Computed values

Q: What does BEEF-vdW give for Si$_{\mathrm{Al}}$ (12-fold site) in G-phase Al$_{16}$Ni$_7$Ti$_6$ (1/16 substitution)?
A: The electronic density of states near the Fermi level (within about 0.4 eV) is 0.444 states/eV per atom.

Task: estimate the DFT-PBEsol result for Ca substituting for Mg in MgZr4Cu (space group P4/mmm) (1 in 4).
Answer: electronic density of states near the Fermi level (within about 0.4 eV) 0.890 states/eV per atom

Task: estimate the optB88-vdW result for orthorhombic ZnNiMg$_4$ (space group #69).
Answer: electronic density of states near the Fermi level (within about 0.4 eV) 0.410 states/eV per atom

Task: estimate the BEEF-vdW result for Pd$_{\mathrm{i}}^{0}$ in rhombohedral Pd$_3$S$_8$ (space group #148) (periodic cell with 33 atoms).
Answer: electronic density of states near the Fermi level (within about 0.4 eV) 0.532 states/eV per atom

Task: estimate the optPBE-vdW result for V$_{\mathrm{Cl}}^{0}$ (next to 1 Cu and 1 Pd) in tetragonal CuPdCs$_2$Cl$_6$ (space group #139) (periodic cell with 30 atoms).
Answer: electronic density of states near the Fermi level (within about 0.4 eV) 0.289 states/eV per atom

Q: What does DFT (r2SCAN) give for tetragonal Hg$_4$Pt$_4$Zr (space group #139)?
A: The electronic density of states near the Fermi level (within about 0.4 eV) is 0.594 states/eV per atom.

Task: estimate the hybrid DFT (HSE06) result for V$_{\mathrm{Nb}}^{0}$ (site 4 of 5) in tetragonal FeWNb$_{14}$ (space group #123) (periodic cell with 32 atoms).
Answer: electronic density of states near the Fermi level (within about 0.4 eV) 0.842 states/eV per atom, spin polarization near the Fermi level -2.82 % and largest single-site spin moment (m$_{max}$) 3.089 Bohr magnetons

Q: What does v2-sregTM give for V$_{\mathrm{W}}^{0}$ (next to 6 Se) in trigonal WTaSSe$_3$ (space group #156) (periodic cell with 36 atoms)?
A: The electronic density of states near the Fermi level (within about 0.4 eV) is 0.569 states/eV per atom.

Task: estimate the MGGAC result for tetragonal Pd$_6$WMg (space group #123).
Answer: electronic density of states near the Fermi level (within about 0.4 eV) 0.415 states/eV per atom

Task: estimate the DFT-PBEsol result for Mg substituting for Mn in MnFeCo3Ni3 (space group Pmmm) (1 in 4).
Answer: electronic density of states near the Fermi level (within about 0.4 eV) 1.225 states/eV per atom, spin polarization near the Fermi level -12.96 %, total spin moment per cell 39.26 Bohr magnetons and largest single-site spin moment (m$_{max}$) 2.689 Bohr magnetons

Task: estimate the HSEsol result for Ge$_{\mathrm{In}}$ in tetragonal Al$_3$InAu$_2$ (space group #115) (1/4 substitution).
Answer: electronic density of states near the Fermi level (within about 0.4 eV) 0.240 states/eV per atom

Task: estimate the DFT-PBEsol result for AlB2-type ScB$_2$.
Answer: electronic density of states near the Fermi level (within about 0.4 eV) 0.287 states/eV per atom